We ran r2SCAN on cubic BiInSn₆Te₈ [Fm3̄m, #225] and found that its formation energy is -0.3 eV per atom.
When Pd4Be19 [P-43m] (no spin) is calculated with r²SCAN+rVV10, the formation energy is -0.2 eV per atom.
When tetragonal BaLaH₂OCl [P4/nmm, #129] is calculated with r²SCAN+rVV10, the formation energy is -2.2 eV per atom.
When orthorhombic MnAs₂ [Pnnm, #58] is calculated with r2SCAN, the formation energy is -0.3 eV per atom.
When tetragonal Hg₂Zn₅Al₂Se₆S₄ [P4̄m2, #115] is calculated with r²SCAN+rVV10, the formation energy is -0.7 eV per atom.
When orthorhombic Cs₂ZnTiSe₄ [Fddd, #70] is calculated with r²SCAN+rVV10, the formation energy is -1.4 eV per atom.
We ran r²SCAN+rVV10 on NaLi3TiO4 [I41/a] and found that its formation energy is -2.5 eV per atom.
We ran PBEsol on tetragonal BiCu₂O₄ [I4₁/a, #88] and found that its formation energy is -0.9 eV per atom.
When monoclinic Hf₅Pb₂B₈ [C2/m, #12] is calculated with r2SCAN, the formation energy is -0.8 eV per atom.
When CsCl-type SnTe is calculated with r²SCAN+rVV10, the formation energy is 0.0 eV per atom. In experiments on SnTe (NaCl structure (B1), Fm-3m), the formation enthalpy is -0.317 eV/atom (298 K).
When cubic Al₄Sb₃As [P4̄3m, #215] is calculated with r²SCAN+rVV10, the formation energy is -0.3 eV per atom.
We ran r2SCAN on rhombohedral Sc₄Ti₃N₇ [R3̄, #148] and found that its formation energy is -2.1 eV per atom.
We ran r2SCAN on cubic Sr₃SnS₄ [I4̄3m, #217] and found that its formation energy is -1.9 eV per atom.
We ran r2SCAN on orthorhombic ScWB₃ [Cmcm, #63] and found that its formation energy is -0.7 eV per atom.
We ran r2SCAN on tetragonal In₃GaAl₄As₈ [P4̄, #81] and found that its formation energy is -0.5 eV per atom.
We ran r²SCAN+rVV10 on CaAg2SnO4 [C2/c] and found that its formation energy is -1.7 eV per atom.
When trigonal SiH [P3̄m1, #164] is calculated with r²SCAN+rVV10, the formation energy is 0.0 eV per atom.
When tetragonal MgZnBe₂Te₄ [I4̄, #82] is calculated with HSEsol, the formation energy is -0.6 eV per atom.
When LiAg3O4 [P-43n] is calculated with r2SCAN, the formation energy is -0.5 eV per atom.
We ran r2SCAN on rhombohedral Mg₃V₃O₈ [R3̄m, #166] and found that its formation energy is -2.8 eV per atom.
When cubic La₃Cu₃Bi₄ [I4̄3d, #220] is calculated with r2SCAN, the formation energy is -0.8 eV per atom.
When rhombohedral LuSc₃Al₈ [R3m, #160] is calculated with r2SCAN, the formation energy is -0.5 eV per atom.
We ran r²SCAN+rVV10 on trigonal KLa₃PdPtTe₃ [P3̄m1, #164] and found that its formation energy is -1.5 eV per atom.
We ran r²SCAN+rVV10 on In2AlAs3 [Cmc21] and found that its formation energy is -0.4 eV per atom.